| Crystal | Case | Method | Result |
|---|---|---|---|
| transition state of the gas-phase abstraction SiH(N(CH3)2)3 + NH2 → Si(N(CH3)2)3 + NH3 | reaction path with 2S+1 = 2 | ωB97X-D3(BJ) | r(Si–H) for the bond being broken 1.62 Å; Si-H Mayer bond order (breaking bond) 0.70; d(N–H) of the forming bond 1.46 Å; BO_Mayer(N–H) of the forming bond 0.35 |
| fourth transition state in the aqueous oxidation of the Si-H bond of SiF3-H by H2O2 with F⁻ | 3 further explicit waters, etchant at 1 mol/L, its parts already together, multistep oxidation; at this point: Si-F forms and H transfer | B3LYP-D4/C-PCM | Si(central)–H(leaving) bond length 1.481 Å; imaginary frequency magnitude 185 1/cm; incipient Si–F bond length 2.241 Å; angle θ between the incipient bond and the bond to the leaving group (LG) 81 deg |
| transition state in the aqueous oxidation of the Si-H bond of Si(GeH3)3-H (a cluster model of SiGe) by H2SO5 | 3 further explicit waters, etchant at 1 mol/L, its parts already together, one-step oxidation; at this point: Si-O forms, H-O forms, Si-H breaks, O-O breaks and 2 H transfers | B3LYP-D4/C-PCM | Si(central)–H(leaving) bond length 1.579 Å; imaginary frequency magnitude 780 1/cm; incipient Si–O bond length 2.942 Å; angle θ between the incipient bond and the bond to the leaving group (LG) 10 deg |
| gas-phase ligand-exchange reaction SiHCl(CH3)2 + SiH4 → SiH2ClCH3 + SiH3CH3 | - | ωB97X-D3(BJ) | length of the newly formed Si–H bond in the first product 1.48 Å; Mayer's bond order for the new silicon-hydrogen bond in the first-listed product 0.95; Hirshfeld partial charge on the Si atom of the first product 0.35 e; length of the newly formed Si–C bond in the second product 1.87 Å; Mayer bond order between the newly bonded Si and C atoms in the second product 1.10; Hirshfeld charge on Si in the second product 0.31 e |